Calculated properties

Compound & Symmetry & Method & Result \\
\hline
CdGaBiTe$_{2}$Se$_{2}$ & C2 & PBEsol & mean Ga–neighbor distance (2 nearest neighbors) 2.535 angstrom \\
AgGaSTe & Cc & r2SCAN & mean Ga–neighbor distance (2 nearest neighbors) 2.318 angstrom \\
In$_{5}$GaN$_{4}$As$_{2}$ & P1 & r2SCAN & mean Ga–neighbor distance (2 nearest neighbors) 1.991 angstrom \\
TlGa3Te4S4 & P1 & HSE06 & mean Ga–neighbor distance (2 nearest neighbors) 2.638 angstrom \\
La$_{4}$Al$_{3}$Ga & Cm & PBEsol & mean Ga–neighbor distance (2 nearest neighbors) 2.589 angstrom; mean Al–neighbor distance (2 nearest neighbors) 2.607 angstrom \\
CdGa$_{2}$Te$_{2}$Se$_{2}$ & C2 & PBEsol & mean Ga–neighbor distance (2 nearest neighbors) 2.440 angstrom \\
Al$_{2}$Ga$_{2}$N$_{3}$As & Cm & r2SCAN & mean Ga–neighbor distance (2 nearest neighbors) 1.994 angstrom; mean Al–neighbor distance (2 nearest neighbors) 1.963 angstrom \\
In$_{2}$Ga$_{2}$N$_{3}$Sb & Pm & r2SCAN & mean Ga–neighbor distance (2 nearest neighbors) 1.971 angstrom \\